First-principles data

Compound & System & Method & Remark & Relative energy of substitutional F, referenced to the most stable F state there [eV] & Energy penalty for interstitial occupancy by F relative to its most stable state there [eV] \\
\hline
F diffusion along the coincidence interface of Ir(111) with Ta-terminated WC-type TaN(0001) & matched at 16:13 surface cells, rotated by 13.9°, TaN strained by 2.7% and 2.7% & r²SCAN & this method missed its lab check; an idealized interface & 1.54 & 0.00 \\